Computed values

According to DFT (PBEsol), PbSnGePAs (space group P1) (remark: doubtful: it relaxed to a cell whose proportions differ from the given one's by over 8%) has a B0 of 47 GPa.
According to PET-OMat-S (machine-learned potential), La4PtZn2Pd (space group Pmm2, no. 25) has a B0 of 53 GPa.
At the HSE06 hybrid DFT level, Ba5Bi2OSe (space group P4/mmm, no. 123) shows a B0 of 34 GPa.
At the PET-OMAD-S (machine-learned potential) level, Sn2Zn3Se2Te3 (space group C2/m) shows a B0 of 51 GPa.
According to DFT (PBEsol), FeNi5 (space group P-62m, no. 189) has a B0 of 226 GPa.
According to MACE-MPA-0 (machine-learned potential), Nb4ZrC3 (space group P6_3/mmc, no. 194) has a B0 of 222 GPa.
At the MACE-MPA-0 (machine-learned potential) level, MnRhIr6 (space group Fmmm, no. 69) shows a B0 of 337 GPa.
According to PET-OMAD-S+D3(BJ) (machine-learned potential), Cu4AlGa3Te8 (space group P1, no. 1) has a B0 of 55 GPa.
At the r2SCAN meta-GGA level, Zn2Ge3 (space group C2/m, no. 12) shows a B0 of 73 GPa.
At the r2SCAN meta-GGA level, TlMgBiI6 (space group P312, no. 149) shows a B0 of 15 GPa.
According to PET-OMAD-S (machine-learned potential), Cs2NiTeO6 (space group P-3m1, no. 164) has a B0 of 33 GPa.
According to r2SCAN meta-GGA, HfTi3P2 (space group I4mm) has a B0 of 162 GPa.
According to SevenNet-0 (machine-learned potential), BaSrZrTaO6 (space group P4_2/mmc, no. 131) has a B0 of 154 GPa.
According to MACE-MPA-0 (machine-learned potential), TaTi2 (space group Fd-3m) has a B0 of 109 GPa.
At the SevenNet-l3i5 (machine-learned potential) level, Sr2PtO2F2 (space group I4/mmm, no. 139) shows a B0 of 94 GPa.
At the MACE-MPA-0 (machine-learned potential) level, Ag2ZnSnS3Te (space group Cm, no. 8) shows a B0 of 43 GPa.